Simulation summary

Q: What does PBE+D3 give for GaAs (P6<sub>3</sub>/mmc)?
A: The compression modulus is 72 GPa.
Experimentally, GaAs (zincblende, F-43m) has a bulk modulus of 75.4 GPa.

Task: estimate the PET-MAD-S 1.6 (machine-learned potential) result for In<sub>4</sub>PAs<sub>2</sub>Sb (P3m1).
Answer: compression modulus 55 GPa

Q: What does DFT-PBE give for LiYS<sub>2</sub> (R-3m)?
A: The compression modulus is 49 GPa.

Q: What does PET-MAD-S 1.6 (machine-learned potential) give for HfTiN<sub>2</sub> (P-6m2)?
A: The compression modulus is 234 GPa.